Crystal, Symmetry, System, Method, Remark, Spin-spin dipolar zero-field splitting parameter D [MHz], Magnitude of the spin-spin contribution to the fine-structure parameter E [MHz]
4H-SiC, "P63mc, no. 186", "magnesium incorporated on the silicon sublattice, 4H, Si k site, charge state +1, S = 3/2, approx. C_3v symmetry", PBEsol on HSE06 geometries, such values missed their lab check; not corrected for spin contamination; values under 150 MHz may be the supercell's, 141, 0.00